amorphous Ga-Zn-O with Ga:Zn = 2:1, O atom (bonded to 2 Ga and 1 Zn at 1.88 to 1.90 Å), defect-free quenched configuration #5 / LAK on r²SCAN geometries (remark: such values missed their lab check; a learned potential made the glass) / ¹⁷O quadrupolar coupling constant C_Q 4.82 MHz
amorphous In-Zn-O with In:Zn = 2:1, O atom (bonded to 3 In and 1 Zn at 1.93 to 2.30 Å), defect-free quenched configuration #8 / LAK on r²SCAN geometries (remark: such values missed their lab check; a learned potential made the glass) / ¹⁷O quadrupolar coupling constant C_Q -1.52 MHz
amorphous In-Zn oxide (In:Zn = 5:1), O atom (bonded to 3 In and 1 Zn; 3.84 Å from the defect) at interstitial H (charge -1; as H on metal; nearest metals In at 1.8 Å, In at 1.9 Å, In at 2.1 Å, Zn at 3.1 Å and In at 3.4 Å) / HSE06 on r²SCAN geometries (remark: such values missed their lab check; a learned potential made the glass; the structure isn't a minimum in HSE06; usually not the lowest form at this charge; the sign means little, as η is near 1) / ¹⁷O quadrupolar coupling constant C_Q -2.05 MHz
amorphous In-Ga-Zn-O (In:Ga:Zn = 3:1:2), O atom (bonded to 2 In and 2 Zn; 2.61 Å from the defect) (the higher in coupling of 2 such) at interstitial H (charge -1; as H on metal; nearest metals In at 1.9 Å, In at 2.0 Å, Zn at 2.3 Å, Zn at 2.8 Å and In at 3.2 Å) / r²SCAN (remark: such values missed their lab check; a learned potential made the glass; usually not the lowest form at this charge) / ¹⁷O quadrupolar coupling constant C_Q 2.85 MHz / quadrupolar asymmetry parameter ηQ 0.44
amorphous Ga-Zn-O with Ga:Zn = 1:1, O atom (bonded to 4 Zn at 1.90 to 2.18 Å), defect-free quenched configuration #8 / LAK on r²SCAN geometries (remark: such values missed their lab check; a learned potential made the glass) / ¹⁷O quadrupolar coupling constant C_Q 2.86 MHz
amorphous In-Ga-O with In:Ga = 1:5, O atom (bonded to 2 Ga; 3.57 Å from the defect) at interstitial H (charge +1; as a hydroxyl; nearest metals Ga at 2.5 Å, In at 2.6 Å, Ga at 2.6 Å, Ga at 2.7 Å and In at 2.8 Å) / LAK on r²SCAN geometries (remark: such values missed their lab check; a learned potential made the glass; the sign means little, as η is near 1) / ¹⁷O quadrupolar coupling constant C_Q -4.43 MHz
amorphous In-Ga-Zn-O (In:Ga:Zn = 2:1:3), O atom (bonded to 1 In and 2 Zn at 1.86 to 2.04 Å), defect-free quenched configuration #3 / LAK on r²SCAN geometries (remark: such values missed their lab check; a learned potential made the glass) / ¹⁷O quadrupolar coupling constant C_Q 4.48 MHz
amorphous In-Ga-O with In:Ga = 1:1, O atom (bonded to 3 In and 1 Ga at 2.08 to 2.26 Å), defect-free quenched configuration #6 / r²SCAN with semicore states (remark: such values missed their lab check; a learned potential made the glass) / ¹⁷O quadrupolar coupling constant C_Q -2.45 MHz
amorphous In-Ga-Zn-O (In:Ga:Zn = 1:3:6), O atom (bonded to 2 Ga and 1 Zn; 2.92 Å from the defect) at an O vacancy (charge 0; the missing O was bonded to 1 Ga and 3 Zn; nearest metals Zn at 1.4 Å, Ga at 1.6 Å, Zn at 2.4 Å, Zn at 2.6 Å and Zn at 3.3 Å) / r²SCAN (remark: such values missed their lab check; a learned potential made the glass; includes a lasting rearrangement of the glass) / ¹⁷O quadrupolar coupling constant C_Q 5.70 MHz / quadrupolar asymmetry parameter ηQ 0.51
amorphous In-Ga-Zn-O (In:Ga:Zn = 4:1:1), O atom (bonded to 2 In and 1 Zn at 1.97 to 2.13 Å), defect-free quenched configuration #7 / LAK on r²SCAN geometries (remark: such values missed their lab check; a learned potential made the glass) / ¹⁷O quadrupolar coupling constant C_Q 4.93 MHz
Ga2O3 in the amorphous state, O atom (neighbours Ga at 1.79 Å (which has 4 O), Ga at 1.88 Å (5 O), Ga at 1.99 Å (5 O); 1.44 Å from the defect) at an O vacancy (charge +2; the missing O was bonded to 3 Ga; nearest metals Ga at 1.6 Å, Ga at 2.1 Å, Ga at 2.2 Å, Ga at 3.1 Å and Ga at 3.3 Å) / HSE06 on r²SCAN geometries (remark: such values missed their lab check; a learned potential made the glass; includes a lasting rearrangement of the glass) / ¹⁷O quadrupolar coupling constant C_Q 4.67 MHz / quadrupolar asymmetry parameter ηQ 0.47
amorphous In-Ga-Zn-O (In:Ga:Zn = 5:1:3), O atom (bonded to 3 In and 1 Ga; 3.04 Å from the defect) at an O vacancy holding two H (charge +2; as one H on metal and a hydroxyl; the missing O was bonded to 2 In and 2 Zn; nearest metals In at 1.9 Å, Zn at 2.1 Å, Zn at 2.2 Å, In at 2.6 Å and Zn at 3.7 Å) / LAK on r²SCAN geometries (remark: such values missed their lab check; a learned potential made the glass) / ¹⁷O quadrupolar coupling constant C_Q -1.44 MHz
amorphous In-Ga-Zn-O (In:Ga:Zn = 1:2:1), O atom (bonded to 1 In, 2 Ga and 1 Zn; 2.85 Å from the defect) at an O vacancy holding one H (charge +1; as H on metal; the missing O was bonded to 1 In, 1 Ga and 1 Zn; nearest metals Zn at 2.0 Å, Ga at 2.0 Å, In at 2.9 Å, Ga at 3.1 Å and Ga at 3.2 Å) / LAK on r²SCAN geometries (remark: such values missed their lab check; a learned potential made the glass) / ¹⁷O quadrupolar coupling constant C_Q 2.40 MHz
amorphous Ga-Zn-O with Ga:Zn = 5:1, O atom (bonded to 2 Ga and 1 Zn; 3.84 Å from the defect) at an O vacancy holding two H (charge +2; as one H on metal and a hydroxyl; the missing O was bonded to 3 Ga; nearest metals Ga at 1.8 Å, Ga at 2.0 Å, Ga at 2.2 Å, Ga at 3.1 Å and Zn at 3.6 Å) / HSE06 on r²SCAN geometries (remark: such values missed their lab check; a learned potential made the glass) / ¹⁷O quadrupolar coupling constant C_Q 5.48 MHz
amorphous In-Ga-Zn oxide (In:Ga:Zn = 3:2:1), O atom (bonded to 3 In and 1 Zn; 3.46 Å from the defect) at an O vacancy (charge 0; the missing O was bonded to 2 In, 1 Ga and 1 Zn; nearest metals Ga at 1.5 Å, In at 2.1 Å, In at 2.6 Å, Zn at 2.9 Å and Zn at 3.0 Å) / HSE06 on r²SCAN geometries (remark: such values missed their lab check; a learned potential made the glass) / ¹⁷O quadrupolar coupling constant C_Q 2.35 MHz
amorphous In-Ga-Zn-O (In:Ga:Zn = 4:2:3), O atom (bonded to 1 In and 2 Ga; 2.62 Å from the defect) at an O vacancy with one H 2.2 Å away (charge -1; as H on metal; the missing O was bonded to 2 In and 2 Ga; the metals nearest to the vacant site are In at 1.5 Å, Zn at 1.7 Å, In at 2.3 Å, Ga at 2.8 Å and Ga at 3.7 Å) / HSE06 on r²SCAN geometries (remark: such values missed their lab check; a learned potential made the glass; metals trap two of the electrons, and in HSE06 such forms are almost never as stable as charge +1; the sign means little, as η is near 1) / ¹⁷O quadrupolar coupling constant C_Q -4.15 MHz